Calculations on ordered InTe0.6S0.4 [I4/mmm] (-1.5% uniaxial deformation along [100]) with PBEsol yield a DOS within ~0.2 eV of E_F of 0.398 states/eV per atom, a total energy per atom referenced to zero strain of 0.737 meV atom⁻¹ and a uniaxial stress σ (positive in tension) of -0.574 GPa.

With revPBE, we obtain for Ta2CS [Amm2] (+2.4% biaxial strain in the (001) plane, other dimensions held) (remark: doubtful: the average over energy may be far from the value at the Fermi level itself, and can even change the other way) a DOS within ~0.4 eV of E_F of 0.338 states/eV per atom.

Calculations on Y3Pd4 [R-3] (under uniaxial strain of +4.5% in the [0001] direction, other dimensions fixed) with LDA yield a theoretical energy band gap of 0.00 eV.

Calculations on monoclinic GaAlO3 [C2/m] ((001)-plane biaxial strain: -1%) with PBEsol yield a lattice constant a of 11.99 angstrom, a unit-cell edge length b of 2.970 angstrom, a lattice parameter c of 5.752 angstrom, a density of 4.826 g/cm3, an average nearest-neighbour interatomic distance of 1.805 angstrom and a min. O–1NN distance of 1.763 angstrom.

With PBE, we obtain for a sheet of GeS an electron affinity of 3.34 eV.

With rSCAN, we obtain for Sb2Te3 [R-3m] a theoretical energy band gap of 0.00 eV. In experiments on it, the band gap is 0.3 eV (rhombohedral).

Calculations on LuScTaNbO8 [P2] ((010)-plane biaxial strain: +3%) with PBEsol yield a lattice constant a of 5.059 angstrom, a unit-cell edge length b of 5.519 angstrom, a lattice parameter c of 5.301 angstrom, a density of 6.983 g/cm3, an average nearest-neighbour interatomic distance of 1.979 angstrom and a min. Lu–1NN distance of 2.178 angstrom.

With LDA, we obtain for GaBN2 [P-4m2] a volume of 8.4 Å3/atom.

Calculations on ordered GeS0.2Se0.8 [R-3m] with PET-OMat-S (machine-learned potential) yield a bulk modulus K of 51 GPa.

With PET-OMAD-S (machine-learned potential), we obtain for In2Ga2N3As [Cm] a ΔH_f of -0.07 eV/atom.

Calculations on 2H-SnS2 [P-3m1] (-2% uniaxial deformation along [11-20]) with HSE06@PBE yield a theoretical minimum direct band gap of 2.683 eV. Measurements on unstrained SnS2 (CdI2 type, P-3m1) find a smallest direct gap of 2.88 eV (single crystal, forbidden direct transitions, optical absorption).

Calculations on ordered AlP0.5Sb0.5 [R3m] with LDA yield a volume of 24.3 Å3/atom.

With PBEsol, we obtain for ordered Ta0.5Nb0.5Sb [Imm2] a volume of 20.9 Å3/atom.

Calculations on Cd2Zn2Se3Te [Pmm2] with PBE yield an isotropic shear modulus μ (Hill approximation) of 19.06 GPa and a VRH-averaged elastic modulus E of 50.33 GPa.

Calculations on BaSrTi2O6 [Amm2] (under 6 GPa) with PBEsol yield a maximum first-shell bond length around strontium of 2.766 angstrom and a volumetric change of -3.561 %.

Calculations on Na2NiGaF7 [Imma] with PBE+U yield a net spin moment of 0.00 Bohr magnetons per atom.